Simulation summary

Compound & Space group & Case & Method & Remark & Result & experimental value \\
\hline
KHClI & Pm & - & GGA-PBEsol & doubtful & a 4.835 Å; lattice parameter c 6.618 Å & - \\
Sn3S2Se4 & Cm & +1.5% biaxial strain in the (001) plane & r2SCAN+D3(BJ) & - & a 14.13 Å; cell parameter along the b axis 3.828 Å; lattice parameter c 8.872 Å; density 5.289 g/cm3; mean nearest-neighbour distance 2.639 Å; shortest S nearest-neighbour distance 2.574 Å & - \\
TiCoGe & P-62m & - & r²SCAN & - & a 6.169 Å; lattice parameter c 3.693 Å; density 7.344 g/cm3; mean nearest-neighbour distance 2.453 Å; shortest Co nearest-neighbour distance 2.378 Å; maximum first-shell Co–neighbour separation r_max 2.954 Å & a = 6.222, c = 3.728 Å (Fe2P type) \\
BaCrNiAs₂ & I-4m2 & at 12 GPa & r²SCAN & - & a 3.835 Å; lattice parameter c 12.51 Å; density 7.180 g/cm3; mean nearest-neighbour distance 2.530 Å; shortest Ni nearest-neighbour distance 2.353 Å; maximum first-shell Ni–neighbour separation r_max 2.353 Å & - \\
Cu₂CoCrO₄ & C2/m & - & GGA-PBEsol & - & a 4.890 Å; cell parameter along the b axis 2.887 Å; lattice parameter c 11.36 Å; density 6.253 g/cm3; mean nearest-neighbour distance 1.856 Å; conventional unit-cell parameter β 90.31 ° & - \\
K₅H₄F & R-3m & - & HSE & - & a 3.957 Å; lattice parameter c 48.54 Å; density 1.654 g/cm3; mean nearest-neighbour distance 2.791 Å; shortest K nearest-neighbour distance 2.733 Å; maximum first-shell K–neighbour separation r_max 2.818 Å & - \\
NiAs-type scandium monotelluride & P6₃/mmc & - & r²SCAN & - & a 4.138 Å; lattice parameter c 6.919 Å; density 5.585 g/cm3; mean nearest-neighbour distance 2.950 Å; shortest Te nearest-neighbour distance 2.950 Å; maximum first-shell Te–neighbour separation r_max 2.950 Å & a = 4.122, c = 6.735 Å (NiAs type), density 5.65 g/cm³ (hexagonal, 298 K) \\
LiSrP & P-6m2 & -1.2% biaxial strain in the (11-20) plane & HSE & - & a 4.238 Å; lattice parameter c 4.189 Å; density 3.173 g/cm3; mean nearest-neighbour distance 2.696 Å; shortest Sr nearest-neighbour distance 3.205 Å; maximum first-shell Sr–neighbour separation r_max 3.240 Å & - \\
ordered CdSe₀.₂Te₀.₈ & I-4m2 & - & r²SCAN & - & a 4.586 Å; lattice parameter c 32.23 Å; density 5.641 g/cm3; mean nearest-neighbour distance 2.790 Å & - \\
Si₂CGe & P3m1 & +1.6% biaxial strain in the (0001) plane & r²SCAN & - & a 3.507 Å; lattice parameter c 5.869 Å; density 3.741 g/cm3; mean nearest-neighbour distance 2.051 Å; shortest C nearest-neighbour distance 1.918 Å; maximum first-shell C–neighbour separation r_max 2.096 Å & - \\
Sc₂Mn₂RuSn & C2/m & - & r²SCAN & - & a 7.925 Å; cell parameter along the b axis 4.575 Å; lattice parameter c 5.757 Å; density 6.676 g/cm3; mean nearest-neighbour distance 2.801 Å; mean separation ⟨d⟩ between ruthenium and its 8 closest neighbors 2.827 Å & - \\
Sn2PtSe6 & P-31m & +0.75% biaxial strain in the (0001) plane & r2SCAN+rVV10 & - & a 6.588 Å; lattice parameter c 6.071 Å; density 6.595 g/cm3; mean nearest-neighbour distance 2.564 Å; shortest Pt nearest-neighbour distance 2.521 Å; maximum first-shell Pt–neighbour separation r_max 2.521 Å & - \\